Simulation summary

Compound, Symmetry, System, Functional, Remark, Result
bare rutile SnO2(110), -, "ordered monolayer of the carboxylic acid C12H25NO2 (R-COOH → RCOO* + H*, R = 11-aminoundecyl, H* on a surface anion), 3.11 molecules per nm², 2 per cell", optB88-vdW on rev-vdW-DF2 geometries, not checked against measurements; sensitive to the slab's thickness, monolayer formation energy per molecule from the uncoated substrate and the vapor (negative values favorable) -3.71 eV
"AlMe2(OiPr) adsorbed on hydroxylated β-Ga2O3(010), with 5.8 terminal OH and 5.8 bridging OH per nm²", -, associative (non-dissociative) adsorption at 0.73 nm⁻², RPBE-D3//r2SCAN+rVV10, "not checked against measurements; counts from the monomer, though the vapour can be largely dimers; a bond of the surface opens", ΔE_ads (negative means binding) -1.79 eV
substitutional Ni at a top-layer Si site of the Si/Ti-terminated TiSi(210) surface, -, "b shortest, a longest axis (b < c < a)", rev-vdW-DF2, -, z(Ni) − z(top atoms of clean surface) -0.17 Å; Ni offset from the lattice site 0.17 Å; shortest Ni–Si distance 2.32 Å; shortest Ni–Ti distance 2.43 Å; Bader charge on Ni -1.09 e; maximum host-atom displacement Δr_max 0.08 Å
bare anatase TiO2(101), -, "ordered monolayer of the phosphonic acid C12H24F3O3P (R-PO(OH)2 → RPO3H* + H*, R = 12,12,12-trifluorododecyl, H* on a surface anion), 3.88 molecules per nm², 3 per cell", r2SCAN+rVV10 on rev-vdW-DF2 geometries, "not checked against measurements; protons moved, so the layer isn't quite the equation's product", monolayer formation energy per molecule from the uncoated substrate and the vapor (negative values favorable) -3.23 eV
wurtzite GaN, P63mc, "Ca on Ga's site next to Mn on Ga's site, net spin 4 μB at charge -1 and 5 μB at charge -2", DFT-r2SCAN, the pair isn't bound at some charges; such values missed their lab check, "relaxation energy in charge state -1, from the equilibrium geometry of charge state -2 0.63 eV; Huang–Rhys factor in charge state -1, starting from the geometry of charge state -2 12; ħω_eff, charge state q = -1, along the -1/-2 configuration coordinate 45 meV; relaxation energy in charge state -2, from the equilibrium geometry of charge state -1 0.65 eV; Huang–Rhys factor in charge state -2, starting from the geometry of charge state -1 13; ħω_eff, charge state q = -2, along the -1/-2 configuration coordinate 43 meV"
amorphous Ga-Zn oxide (Ga:Zn = 2:1), -, "Ga atom (bonded to 4 O; 3.73 Å from the defect) at an O vacancy holding one H (charge -1; as H on metal; the missing O was bonded to 3 Ga; nearest metals Ga at 1.2 Å, Ga at 1.8 Å, Ga at 2.8 Å, Ga at 2.9 Å and Zn at 3.5 Å)", HSE06 on r2SCAN geometries, "such values missed their lab check; a learned potential made the glass; metals trap two of the electrons; the sign means little, as η is near 1", ⁷¹Ga quadrupole coupling C_Q (eQV_zz/h) 11.8 MHz
O vacancy with 2 added F atoms near the amorphous HfO2/amorphous SiO2 interface, -, "in the amorphous SiO2, 1.5 Å away from interface 1", HISS, one site in one model; shallow levels aren't counted, charge state stable throughout the band gap of amorphous HfO2 0.00 e
an O vacancy with added F near the interface of SiO2 on Si(001) (model 3), -, 0.3 Å into the Si from interface 1, DFT-HSE06, one site in one model; shallow levels aren't counted, energetically favored charge state with E_F at the VBM of silicon 1 e; charge state of lowest formation energy at the Si conduction band minimum -1 e
unsupported 6-cation-layer ZrO2 (010) slab cleaved from the monoclinic P21/c phase, -, replacement of 3 O by 2 N at an areal density of 1 per 27 Å² on each face, LDA on r2SCAN+rVV10 geometries, not checked against measurements, "surface energy per unit area (mean of both faces, relative to the crystal and free NH3 and H2O at 0 K) 4.83 J m⁻²; ΔE vs. bulk m-phase (P21/c) and free NH3 and H2O at 0 K 1346.7 meV per cation; E_sub per 2 N replacing 3 O (bare film reference, NH3 source, H2O by-product, negative if favorable) 5.437 eV"
bare Co(0001), -, "O atom (in OH; bonded to H, and to 3 Co of the surface) of the adsorbed product of the step H2O → OH* + H* (H2O dissociates at a bond to H), coverage 1.19 per nm²", r2SCAN ΔSCF on r2SCAN+rVV10 geometries, not checked against measurements; the product may have lower forms, "XPS chemical shift of O 1s vs. O bonded to 2 H in H2O(g) (adsorbate-free surface work function added) -3.37 eV; initial-state O 1s binding energy shift (vs. O bound to 2 H in gaseous H2O, work function of the adsorbate-free surface added) 1.55 eV; final-state (FS) term of the O 1s CLS (ref. O bound to 2 H in H2O gas, adsorbate-free surface WF added) -4.92 eV"
Ruddlesden-Popper Ca4Zr3O10, -, "(001) film at +2% biaxial strain, space group Pc, the ideal Ruddlesden-Popper cell's axes a ≤ b, single domain at 0 K and fixed strain", DFT (LDA), not checked against measurements; the Ruddlesden-Popper cell can't hold tilts that may lower it, out-of-plane ε_r between E = −1 and +1 MV/cm 22.6; through-thickness polarization induced by a 1 MV/cm field (polarity with the weaker response) 1.91 μC/cm²; out-of-plane W_st at 1 MV/cm (stiffer field polarity) 0.95 J/cm³
α-cristobalite SiO2(101) surface with 4.9 single silanol groups/nm², -, "reaction O-SiH(NMe2)2* + Me2NNH2 → O-SiH(NMe2)(NHNMe2)* + HNMe2 (co-reactant's ligand exchange; following O-H* + SiH(NMe2)3 → O-SiH(NMe2)2* + HNMe2; the grafted Si is bonded to one O of the surface), calculated in a cell of 1.63 square nanometers", HSE06-D3(BJ)//r2SCAN+rVV10, -, calculated thin-slab E_g including surface states prior to reaction 5.27 eV; slab HOMO energy vs. vacuum before reaction -6.13 eV; energy of the slab's lowest unoccupied state relative to the vacuum level before reaction -0.86 eV; calculated electronic gap of the thin slab model with its surface states following the reaction and release of any volatile product 5.52 eV; post-reaction HOMO level of the slab relative to E_vac (any gaseous by-product removed) -6.42 eV; slab LUMO energy relative to vacuum after the reaction step (any gaseous product removed) -0.90 eV
amorphous Ga-Zn-O with Ga:Zn = 1:2, -, "O atom (bonded to 1 Ga and 2 Zn at 1.83 to 1.92 Å), pristine structure from quench run 5", HSE06 on r2SCAN geometries, such values missed their lab check; a learned potential made the glass, electric quadrupole coupling constant C_Q of the O-17 nucleus 3.94 MHz
amorphous In-Ga oxide (In:Ga = 1:5), -, "Ga atom (bonded to 4 O; 3.23 Å from the defect) at interstitial H (charge -1; as a hydroxyl; nearest metals Ga at 2.3 Å, Ga at 2.7 Å, Ga at 2.7 Å, Ga at 2.7 Å and In at 2.8 Å)", DFT-r2SCAN, "such values missed their lab check; a learned potential made the glass; metals trap two of the electrons, and in HSE06 such forms are almost never as stable as charge +1; includes a lasting rearrangement of the glass", ⁷¹Ga quadrupole coupling C_Q (eQV_zz/h) 14.2 MHz; asymmetry η_Q of the quadrupole coupling tensor 0.44
amorphous Ga-Zn-O with Ga:Zn = 1:5, -, "Zn atom (bonded to 4 O; to 5 O without the defect; 3.20 Å from the defect) at an O vacancy holding two H (charge 0; as two H on metals; the missing O was bonded to 1 Ga and 3 Zn; nearest metals Ga at 1.8 Å, Zn at 2.0 Å, Zn at 2.7 Å, Zn at 2.8 Å and Zn at 3.1 Å)", DFT-r2SCAN, such values missed their lab check; a learned potential made the glass, ⁶⁷Zn quadrupole coupling constant (C_Q) -17.1 MHz; asymmetry η_Q of the quadrupole coupling tensor 0.22
hafnium nitride, No. 225, "bound C–vacancy pair, with the vacancy on the Hf site,, C coordination: 1 N, host N off-site", DFT-r2SCAN, -, d_min(C-N) 1.36 Å; d(C–V_N) with the vacancy at the nearest ideal N site 0.40 Å; off-centre distance of C from the nearest Hf vacancy site 2.7 Å